Computed values

Compound	Space group	Case	Functional	¹⁴N principal hyperfine coupling constant (smallest in magnitude) [MHz]	Nitrogen-14 hyperfine interaction tensor eigenvalue with the middle absolute value [MHz]	¹⁴N hyperfine A-tensor eigenvalue with the largest absolute value [MHz]	Core-polarization contribution to the ¹⁴N isotropic hyperfine coupling constant [MHz]
h-BN	No. 194	Mg–O defect pair (Mg_B–O_N), at the measured lattice, charge -1, spin 1/2, about Cs symmetry, nucleus: N with 3 B at 1.43 to 1.48 Å, 1.48 Å from the atom with the most spin, mean of 2 alike	HSE06 hybrid DFT	8.51	8.74	14.3	-1.19
sinoite (Si2N2O)	-	Al–N defect pair (Al_Si–N_O), charge 0, spin 1, about C1 symmetry, nucleus: N with 3 Si at 1.70 to 1.73 Å, 2.71 Å from the atom with the most spin	HSE06 hybrid DFT	1.61	1.85	6.58	-1.51
wurtzite AlN	-	Os dopant on an Al site (Os_Al), charge +2, spin 1/2, about Cs symmetry, nucleus: N with 1 Os at 1.94 Å and 3 Al at 1.94 to 1.95 Å, 1.94 Å from the atom with the most spin	HSE06 hybrid DFT	-1.76	2.56	-2.85	-0.56
wurtzite GaN	P63mc	Be on Ga's site next to a vacancy of Ga, charge -1, spin 3/2, about C1 symmetry, nucleus: N with 1 Be at 1.76 Å and 2 Ga at 1.93 Å, with the most spin	HSE06 hybrid DFT	-2.57	-2.79	36.3	-13.3
C	No. 227	N–Si defect pair (N_C–Si_C), charge 0, spin 1/2, about Cs symmetry, nucleus: N with 2 C at 1.44 Å and 1 Si at 1.65 Å, part of the defect, 2.04 Å from the atom with the most spin	HSE06 hybrid DFT	81.4	81.6	112	-8.87
β-Si3N4	-	vanadium dopant on a Si site, charge -2, spin 3/2, about Cs symmetry, nucleus: N with 2 Si at 1.66 Å and 1 V at 2.00 Å, 2.0 Å from the atom with the most spin	HSE06 hybrid DFT	-3.77	-3.79	-3.97	-0.06